## clean Ir(111) surface, surface Ir atom (bonded to 9 Ir, and to S of the adsorbate; 0.1 Å above the adsorbate-free surface's top heavy atom; one of 3 alike) beside reacted SF4 (split into F3S (on Ir) and F (on Ir)), surface coverage 0.98 nm⁻²
r2SCAN on r2SCAN+rVV10 geometries results
remark: other products may be lower
ground-state partial charge on Ir from Bader analysis: 0.00 e
atoms-in-molecules (AIM) charge on Ir with the core vacancy present and its charge counted: -0.16 e